DFT results

With PBEsol+DMFT, we obtain for Mo2In2C (P63/mmc) a largest lasting moment of a d shell in the paramagnet of 0.096 μB, a largest instantaneous moment of a d shell of 1.747 μB and a mass enhancement of the quasiparticles of 1.095.